When wurtzite GaN with Lu on 8.33% of the cation sites ((0001) film at 0% biaxial strain, one quasi-random Ga44Lu4N48 cell, single domain) is calculated with DFT-LDA (remark: not checked against measurements), the elastic constant C11 is 332 GPa, the elastic constant C12 is 139 GPa, the elastic constant C13 is 113 GPa, the elastic constant C33 is 346 GPa and the elastic constant C44 is 87 GPa.